Computed values

Q: What does PBEsol (partly with r²SCAN force constants) + T-matrix and Boltzmann transport give for tin incorporated on the carbon sublattice in 4H-SiC (4H structure at 300 K, h site of the C sublattice, defect charge +2, 1 × 10^20 defects per cm³, scattering by free carriers omitted, single-mode RTA) (remark: the same calculation in r2SCAN missed its lab check on dopants that give free carriers; the defect's scattering is probably a little low; rough, as its electronic state depends on the k-points; the force constants are rough; sensitive to a small gap between the defect's levels)?
A: The frequency up to which the spectral thermal conductivity integrates to 50% of κ_lat is 3.3 THz and the phonon mean-free-path threshold below which 50% of heat conduction occurs is 130 nm.

Task: estimate the PBEsol (partly with r²SCAN force constants) + T-matrix and Boltzmann transport result for O on C's site in C (space group Fd-3m) (charge +1, 1 unpaired electron, no free-carrier scattering, 1e20 defects/cm³, 300 K, relaxation-time approximation) (remark: the same calculation in r2SCAN missed its lab check on dopants that give free carriers; leaves out scattering by the defect's spin or reorientation; from a small supercell, whose images affect the defect strongly).
Answer: frequency up to which the spectral thermal conductivity integrates to 50% of κ_lat 6.2 THz and phonon mean-free-path threshold below which 50% of heat conduction occurs 1300 nm